{"compound": "cubic Cu", "space_group": "Fm-3m", "system": "pair of substitutional Ni and Cl atoms on the Cu sublattice, 108-site supercell, pair separation 2.24 Å, lattice-site separation 2.53 Å, 4 common host neighbors", "method": "r²SCAN", "local magnetic moment on Ni [μB]": 0.00, "local magnetic moment on Cl [μB]": 0.00}